Computed values

acetylacetone (enol) adsorbed on fluorinated bixbyite Y2O3(111), with 9.3 F per nm², coverage 0.52 per nm², reacted: split into C5H7O2 (on Y) and H (on O), 1 O-H bond opened by ωB97M-V//r²SCAN+rVV10 (remark: not checked against measurements; one of several forms of this termination; other products may be lower) => reactive adsorption energy from the gas (negative if exothermic) -1.79 eV
BCl3 adsorbed on the clean β-Si3N4(10-10) surface, coverage 0.76 per nm², reacted: split into BCl2 (on N) and Cl (on Si), 1 B-Cl bond opened by HSE06-D3//r²SCAN+rVV10 (remark: not checked against measurements; other products may be lower) => reactive adsorption energy from the gas (negative if exothermic) -4.67 eV
otherwise bare IrO2(110) slab with adsorbed InMe3, coverage 0.83 per nm², reacted: split into InCH3 (on Ir and O), CH3 (on O) and CH3 (on Ir), 2 In-C bonds opened by vdW-DF2 (remark: the same calculation in r2SCAN+rVV10 missed its lab check; distant slab atoms move, so it may depend on the cell's size; the thin slab distorts) => reactive adsorption energy from the gas (negative if exothermic) -4.52 eV
O3/m-ZrO2(001) (clean surface), coverage 0.93 per nm², reacted: split into O2 (on Zr) and O (on O and Zr), 1 O-O bond opened by rev-vdW-DF2//r²SCAN+rVV10 (remark: the surface is metastable, as it has a lower form; other products may be lower) => reactive adsorption energy from the gas (negative if exothermic) -1.61 eV
MoCl5 on θ-TaN(0001), clean Ta-terminated slab, coverage 1.12 per nm², reacted: split into MoCl2 (on Ta) and 3 × Cl (on Ta), 3 Mo-Cl bonds opened by rev-vdW-DF2 (remark: the same calculation in r2SCAN+rVV10 missed its lab check; the surface is metastable, as it has a lower form) => reactive adsorption energy from the gas (negative if exothermic) -9.82 eV
Si2H6 adsorbed on fluorinated rutile TiO2(110) with 5.2 terminal and 5.2 bridging F per nm², coverage 0.87 per nm², reacted: split into SiH2F2 (with F2 from the surface, unbound) and SiH4 (unbound), 1 Si-H and 1 Si-Si bonds opened and 1 Si-H bond formed by HSE06-D3//r²SCAN+rVV10 (remark: not checked against measurements; electrons probably enter the slab's conduction band, so it's sensitive to the cell and method; depends on the slab's thickness; the surface is metastable, as it has a lower form; other products may be lower) => reactive adsorption energy from the gas (negative if exothermic) -2.23 eV
HfCp(NMe2)3 adsorbed on hydroxylated monoclinic HfO2(001), with 7.6 bridging OH per nm², coverage 0.95 per nm², reacted: HfC11H24N3 (with H from the surface, on Hf and O) by ωB97M-V//r²SCAN+rVV10 (remark: not checked against measurements; other products may be lower) => reactive adsorption energy from the gas (negative if exothermic) -1.99 eV
O3 adsorbed on GaAs(100)-(2×2), ending in As dimers with one H each, coverage 0.78 per nm², reacted: split into O2 (on As and Ga) and O (on As and Ga), 1 O-O bond opened by HSE06-D3//r²SCAN+rVV10 (remark: not checked against measurements; other products may be lower) => reactive adsorption energy from the gas (negative if exothermic) -4.41 eV
adsorbed CH3 on Si(111):H with every surface Si site bearing one H, coverage 0.87 per nm², reacted: CH4 (with H from the surface, unbound) by rev-vdW-DF2//r²SCAN+rVV10 (remark: not checked against measurements; other products may be lower) => reactive adsorption energy from the gas (negative if exothermic) -1.41 eV
acetylacetone (enol) adsorbed on bare amorphous Al2O3, coverage 0.90 per nm², reacted: split into C5H7O2 (on Al) and H (on O), 1 O-H bond opened by RPBE-D3//r²SCAN+rVV10 (remark: not checked against measurements; one small patch, and a learned potential made the glass; other products may be lower) => reactive adsorption energy from the gas (negative if exothermic) -2.65 eV
adsorbed W(CO)6 on clean GaN(10-10), coverage 1.01 per nm², reacted: split into WC6O5 (on Ga and N) and O (on Ga), 1 C-O bond opened by HSE06-D3//r²SCAN+rVV10 (remark: not checked against measurements; other products may be lower) => reactive adsorption energy from the gas (negative if exothermic) -4.28 eV
ZrCp(NMe2)3 adsorbed on Ge(100)-(2×1), with one H on each dimer atom, coverage 0.78 per nm², reacted: ZrC11H24N3 (with H from the surface, on Ge) by RPBE-D3//r²SCAN+rVV10 (remark: not checked against measurements; other products may be lower) => reactive adsorption energy from the gas (negative if exothermic) -0.97 eV
SiH2(NHtBu)2 adsorbed on bare Si0.5Ge0.5(100), with buckled dimers (p(2×2)), coverage 0.41 per nm², reacted: split into SiC4H12N (on Ge and Si) and C4H10N (on Si), 1 Si-N bond opened by ωB97M-V//r²SCAN+rVV10 (remark: the same calculation in r2SCAN+rVV10 missed its lab check; one random arrangement of the alloy; other products may be lower) => reactive adsorption energy from the gas (negative if exothermic) -3.07 eV
SiMe3(NMe2) adsorbed on bare rutile GeO2(110), coverage 0.93 per nm², reacted: split into SiC3H9 (on O) and C2H6N (on Ge), 1 Si-N bond opened by HSE06-D3//r²SCAN+rVV10 (remark: not checked against measurements; depends on the slab's thickness; other products may be lower) => reactive adsorption energy from the gas (negative if exothermic) -2.27 eV
AlEt3 adsorbed on W(110), with half a layer of O in threefold hollows (2×1), coverage 0.88 per nm², reacted: split into AlC4H10 (on O) and C2H5 (on W), 1 Al-C bond opened by r²SCAN+rVV10 (remark: not checked against measurements; counts from the monomer, though the vapour can be largely dimers; other products may be lower) => reactive adsorption energy from the gas (negative if exothermic) -2.75 eV
SiHCl3 adsorbed on bare bixbyite In2O3(111), coverage 0.56 per nm², reacted: split into SiHCl2 (on O) and Cl (on In), 1 Si-Cl bond opened by HSE06-D3//r²SCAN+rVV10 (remark: not checked against measurements; other products may be lower) => reactive adsorption energy from the gas (negative if exothermic) -3.33 eV
CO/InP(100)-(2×2), P dimers with one H apiece, coverage 0.72 per nm², reacted: its C on 2 P, inserted into a surface bond, and in the surface 1 P-P bond opened by ωB97M-V//r²SCAN+rVV10 (remark: not checked against measurements; other products may be lower) => reactive adsorption energy from the gas (negative if exothermic) 0.05 eV
acetic acid adsorbed on AlN(10-10), with one NH2 on each top Al and one H on each top N, coverage 1.08 per nm², reacted: split into C2H3O2 (unbound) and H (on N), 1 O-H bond opened by ωB97M-V//r²SCAN+rVV10 (remark: not checked against measurements; other products may be lower) => reactive adsorption energy from the gas (negative if exothermic) -1.15 eV
acetic acid adsorbed on bare 4H-SiC(11-20), coverage 0.93 per nm², reacted: split into C2H3O2 (on C and Si) and H (on C), 1 O-H bond opened by RPBE-D3//r²SCAN+rVV10 (remark: the same calculation in r2SCAN+rVV10 missed its lab check; other products may be lower) => reactive adsorption energy from the gas (negative if exothermic) -4.61 eV
hydroxylated β-Ga2O3(010) (5.8 terminal + 5.8 bridging OH per nm²) with adsorbed XeF2, coverage 0.73 per nm², reacted: split into Xe (unbound) and 2 × F (on Ga), 2 Xe-F bonds opened by rev-vdW-DF2//r²SCAN+rVV10 (remark: not checked against measurements; other products may be lower) => reactive adsorption energy from the gas (negative if exothermic) -1.09 eV
adsorbed F2 on bare Al(111), coverage 0.91 per nm², reacted: split into 2 × F (on Al), 1 F-F bond opened by vdW-DF2 (remark: the same calculation in r2SCAN+rVV10 missed its lab check) => reactive adsorption energy from the gas (negative if exothermic) -8.80 eV